Calculated properties

crystal & space group & theory & calculated bandgap [eV] \\
\hline
Ba15PbO4F24 & Cm & PBE0 & 5.92 \\
SiF4 (silicon tetrafluoride) & No. 217 & HSE06 & 10.11 \\
ordered Mg0.5Zn0.5Te0.5Se0.5 & No. 160 & DD-r2SCANH with spin-orbit coupling & 2.83 \\
V6NiSi & No. 200 & r²SCAN & 0.00 \\
Fe3B2 & No. 65 & r²SCAN & 0.00 \\
BiScSe & No. 62 & HSE06 & 0.62 \\
Fe5Co3 & No. 229 & OFR2 & 0.00 \\
Al3AsTe3 & No. 8 & HSE06 & 1.20 \\